formula	system	functional	remark	Arrhenius activation energy Ea with the adsorbed state as initial state, T = 250 °C [eV]	log10(k/s⁻¹) from the adsorbed state at 250 °C	log10 of the backward rate constant (s⁻¹) at 250 °C	Arrhenius activation energy for desorption of the gaseous product at 250 °C [eV]	250 °C desorption rate constant of the gaseous product, as log10(k/s⁻¹)	log10 of the reaction probability at 250 °C
amorphous SiO2 with 4.1 OH per nm²	reaction O-H* + InCp → O-In* + CpH (InCp = (cyclopentadienyl)indium) at a full inhibitor layer of (dimethylamino)trimethylsilane (bound by SiMe3(NMe2) + H* → SiC3H9* + C2H7N; 2.8 per nm²), less one molecule per cell,, 1.45 nm² cell, gas at 10 Pa	transition-state theory on optB88-vdW//r2SCAN+rVV10	not checked against measurements; one patch of a glass that a learned potential made; the slab has a lower form; with estimated vibrations	0.72	5.9	6.9	0.55	10.5	-4.0